Calculated properties

amorphous In-Ga oxide (In:Ga = 1:2), O atom (neighbours Ga at 1.89 Å (which has 5 O), Ga at 1.91 Å (5 O), In at 2.11 Å (5 O)), defect-free, quenched sample 5, 1 eV broadening, energy scale calibrated to ZnO's measured peak
functional: r2SCAN with half a core hole
remark: not checked against measurements; a learned potential made the glass
peak cross-section of the O K-edge absorption (1st of 2 peaks): 1.02 Mb
peak cross-section of the O K-edge absorption (2nd of 2 peaks): 1.02 Mb

gaseous MoCp(allyl)(CO), name: (allyl)(carbonyl)(cyclopentadienyl)molybdenum
functional: binary-encounter-Bethe (BEB) theory on G0W0 levels//ωB97X-D3(BJ)
remark: not checked against measurements; a ground state's spin is unsure
total electron-impact ionization cross section at 50 eV: 29.4 Å²
total electron-impact ionization cross section at 70 eV: 30.7 Å²
total electron-impact ionization cross section at 100 eV: 29.6 Å²
total electron-impact ionization cross section at 200 eV: 23.3 Å²
total electron-impact ionization cross section at 500 eV: 13.7 Å²
total electron-impact ionization cross section at 1000 eV: 8.27 Å²

zinc-blende InP, technetium substitutional on indium (Tc_In), net spin 2 μB at charge +2 and 1 μB at charge +1
functional: r2SCAN
remark: one charge would lose its carrier to a band
mass-weighted displacement ΔQ between the charge states (+2/+1): 1.29 amu^½ Å
largest displacement of an atom between the charge states (+2/+1): 0.03 Å

Ta-Al compound TaAl3 in I4/mmm, tetragonal, D022 structure, under a constant hydrostatic pressure of 4 GPa, in tension along [100], other stresses relaxed, stress and strain counted from the hydrostatic state
functional: r2SCAN
remark: past the first instability in r2SCAN
distance between the Ta-Al neighbours that the load stretches most (at 13.8% tensile strain): 3.025 Å
distance between the Ta-Al neighbours that the load stretches most (at 14.6% tensile strain): 3.039 Å
distance between the Ta-Al neighbours that the load stretches most (at 15% tensile strain): 3.047 Å
distance between the Ta-Al neighbours that the load stretches most (at 15.6% tensile strain): 3.060 Å
distance between the Ta-Al neighbours that the load stretches most (at 16.2% tensile strain): 3.080 Å
distance between the Ta-Al neighbours that the load stretches most (at 17.5% tensile strain): 3.149 Å

near-interface interstitial O atom in the Al2O3-on-Al0.25Ga0.75N(0001) stack, 5.4 Å into the Al0.25Ga0.75N from interface 2, the N face, (000-1), of Al0.25Ga0.75N against Al2O3, bonded to 2 Al + 2 Ga at charge +2, bonded to 2 Al + 1 N at charge 0
functional: HSE06
remark: one site in one model; the defect moves or rebonds away from this site
net spin moment (charge state +2): 2 μB
length of the O atom's shortest bond, to Al (charge state +2): 1.859 Å
intrinsic atomic orbital (IAO) charge of the O atom (charge state +2): -0.78 e
largest Hirshfeld spin of one atom, on N (charge state +2): 0.81 μB

WOF4(g) + HN(CH3)2(g) → WO(N(CH3)2)F3(g) + HF(g)
functional: r2SCAN-D4//ωB97X-D3(BJ)
remark: the same calculation in ωB97M-V missed its lab check on transition metals' reaction enthalpies
reaction enthalpy at 298 K: 30.0 kJ/mol

shorted metal-ferroelectric-metal structure of Pca2_1 Hf0.5Zr0.5O2(001) with Mo(110) as top and bottom electrodes, 8 cation planes thick, ordered alloy, bcc Mo strained to fit the film, abrupt single-domain model, polarization counted from cubic fluorite, with Mg in place of all the outermost cations and 1 O removed for each outermost cation at its top interface, polarized away from the top interface
functional: r2SCAN+rVV10
remark: not checked against measurements; the film became distorted at an interface
out-of-plane polarization in the film's middle as a share of the bulk's: 80 %

H transport along the coincidence interface of Rh(111) with TaN(0001) of WC type, Ta-terminated, matched at 16:13 surface cells, rotated by 13.9°, TaN strained by 1.5% and 1.5%
functional: PBEsol
remark: the same calculation in r2SCAN missed its lab check; an idealized interface
activation energy including any defect formation (along [-101]): 0.64 eV
activation energy including any defect formation (along [1-21]): 0.64 eV
activation energy in the easiest direction minus the bulk's: 0.15 eV
activation energy in the easiest direction minus the bulk's, plus the segregation energy: -0.19 eV